DFT results

According to PBE+D3(BJ), a sheet of BiVP2Br2 (Pm) (2 layers) has a maximum spin magnetic moment on a single atom of 0.410 Bohr magnetons.
At the r2SCAN+D3(BJ) level, monoclinic Bi₃SbS₂TeSe₃ (Cm, #8) shows a formation energy of -0.39 eV/atom.
According to DFT (LDA), a (112̄0)-oriented surface of trigonal Ga₂AlP₃ (gallium aluminum phosphide) (P3m1, #156) (7.7 Å film) has an average distance from each atom to its closest neighbor of 2.315 Å, a slab thickness d between the centres of the outermost atoms of 6.202 Å and a smallest interatomic separation of 2.301 Å.
According to DFT-r2SCAN, cubic CdO (cadmium oxide) (F4̄3m, #216) has a bulk modulus B of 108 GPa. Experimentally, CdO (Fm-3m) has a bulk modulus of 140 GPa.
According to AM05, the (11-20) surface of Ti2Pt2GeSi (R3m) (6.2 Å film) (remark: doubtful: it includes the strain energy of another functional's geometry) has a surface energy per unit area of 2.27 J m⁻².
At the DFT-PBEsol level, hexagonal CsNiCl₃ (cesium nickel chloride) (P6₃/mmc, #194) shows a maximum spin magnetic moment on a single atom of 1.414 Bohr magnetons. When CsNiCl3 (P63/mmc) is measured, the ordered moment is 1 μB (hexagonal, for Ni, 1.6 K).
At the rVV10 level, a (110)-oriented surface of cubic intermetallic Hf₂RuNi (Fm3̄m, #225) (11.4 Å film) (remark: doubtful: it includes the strain energy of another functional's geometry) shows a surface energy per unit area of 1.93 J m⁻².
According to DFT-PBEsol, As substituting for Te in Pb3S2Te (P-3m1) (1 in 4) (remark: doubtful: it includes the strain energy of another functional's geometry) has a substitution energy of 1.23 eV.